First-principles data

the aqueous cleavage of the Si-Si bond of Si(OH)3-SiH2F (a cluster model of silicon) by HF, 3 further explicit waters, etchant at 1 mol/L, associative path; DLPNO-CCSD(T)/CBS//B3LYP-D4 plus ωB97M-V/SMD solvation (remark: this method missed its lab check); Gibbs energy ΔG of the post-reactive complex relative to the reactants at infinite separation (25 °C): -123.3 kJ mol⁻¹
Zr–O bond cleavage by F⁻ in the zirconium silicate cluster model Zr(OSiH<sub>3</sub>)<sub>2</sub>(OH)-OSiH<sub>3</sub> in aqueous solution, microsolvated by 3 extra waters, 1 mol/L etchant, metal binds the entering ligand first; PBE0-D3(BJ)/SMD//B3LYP-D4 (remark: this method missed its lab check; includes the metal's uptake of water; the metal may hold too few waters; forms with a further bridge, which can be much lower, were left out); Gibbs energy ΔG of the post-reactive complex relative to the reactants at infinite separation (25 °C): -15.4 kJ mol⁻¹
water-induced Si–Sn bond scission in aqueous SiF<sub>3</sub>-SnH<sub>3</sub> (a molecular model of SiGeSn), associative reaction in pure water with 3 more waters included explicitly; DLPNO-CCSD(T)/CBS//B3LYP-D4 plus ωB97M-V/SMD solvation (remark: this method missed its lab check); Gibbs energy ΔG of the post-reactive complex relative to the reactants at infinite separation (25 °C): -69.8 kJ mol⁻¹
the aqueous cleavage of the Si-N bond of Si(OH)3-NHSiH3 (a cluster model of silicon nitride) by HF2⁻, 1 further explicit water, etchant at 1 mol/L, associative path; LC-ωPBE-D3(BJ)/SMD//B3LYP-D4 (remark: this method missed its lab check; with so few waters the separated reactants lie too high, so the etchant seems too reactive); Gibbs energy ΔG of the post-reactive complex relative to the reactants at infinite separation (25 °C): -14.6 kJ mol⁻¹